First-principles data

LiAgSiS3 in P21/c
functional: r²SCAN+rVV10
volume: 20.8 Å³ per atom

CuGaTe4Zn2 in P2221, No. 17, H at an interstitial site
functional: r²SCAN, against HSE06's band edges
position of the defect's donor level below E_CBM: 0.64 eV
acceptor ionisation energy (EA − EV): 0.79 eV
distance of the deepest charge transition level from the closer band edge: 0.64 eV
H⁺ interstitial formation energy at the valence band edge: 1.22 eV

MgHf2O5 in Cmcm
functional: HSE06
computed direct band gap: 6.45 eV

Na8SnO6 in R-3
functional: r2SCAN
formation energy from the elements: -1.53 eV per atom

CuNi(0001) surface in R-3m, No. 166, slab: large
functional: r2SCAN
carbon adsorption energy calculated with the r²SCAN functional: 4.07 eV
ΔE_CH3* (r2SCAN): 0.84 eV
ΔE(C*) − ΔE(CH3*) computed with r2SCAN: 3.23 eV

Al7CuZr4 in P2/m, No. 10
functional: r2SCAN
bulk modulus K: 124 GPa

Nb3S4 in P-1, No. 2
functional: r²SCAN+rVV10
bulk modulus K: 115 GPa

14H-silicon carbide
functional: G0W0@r²SCAN
computed minimum direct band gap (G0W0+SOC): 4.25 eV
smallest vertical gap minus band gap by single-shot GW including spin-orbit effects: 1.21 eV

AlS6Sm3 in Cmc21, No. 36
functional: HSE06
remark: 4f levels left out
computed electronic band gap: 3.04 eV

Li3O3Sc in R-3, No. 148
functional: r²SCAN+rVV10
shear modulus G: 79 GPa
E: 193 GPa

Al32Fe15 in P4/mmm, No. 123
functional: r2SCAN
density ρ: 4.64 g/cm3
formation energy with respect to competing phases: 22 meV per atom
cohesive energy of the solid: 4.16 eV per atom
DOS at EF: 0.16 per eV per atom

rutile GeO2 in P42/mnm
functional: r2SCAN
shear modulus G: 149 GPa
E: 373 GPa
expt.: shear modulus = 150 GPa (tetragonal, isotropic average), Young's modulus = 378 GPa (tetragonal)

KLiRa7Ni7C16 in Pm
functional: r2SCAN
formation energy from the elements: -0.02 eV per atom

Pt12Th(101) surface in Immm, No. 71
functional: r2SCAN
γ_surf: 1.48 J m⁻²

CHf6O14 in P-1, No. 2
functional: PBEsol
magnetization M: 0.00 μB/atom

N8Nb4Ta3 in P-6m2, No. 187
functional: r2SCAN
computed electronic band gap: 0.00 eV

Be4Se5Zn(120) surface in I-4, No. 82
functional: r²SCAN+rVV10
γ_surf: 0.67 J m⁻²

La4LiTe5 in I4, No. 79
functional: r²SCAN+rVV10
bulk modulus K: 49 GPa

NaMnW2O8 in P-1
functional: r2SCAN
density ρ: 6.74 g/cm3
formation energy with respect to competing phases: 1 meV per atom
cohesive energy of the solid: 5.87 eV per atom

LiC6H4O3N·H2O in P21/c, No. 14
functional: r²SCAN+D4
formation energy from the elements: -0.57 eV per atom

PtS4Ti in P4122, No. 91
functional: HSE06
computed direct band gap: 1.37 eV
computed Eg (with SOC): 1.33 eV

Pd2CuAg in P4/mmm
functional: r2SCAN
volume: 14.7 Å³ per atom

AgLuSe2(100) surface in Pnma, No. 62
functional: r2SCAN
γ_surf: 0.48 J m⁻²

P6Si7Zn3 in I-43m, No. 217
functional: r2SCAN
formation energy from the elements: -0.29 eV per atom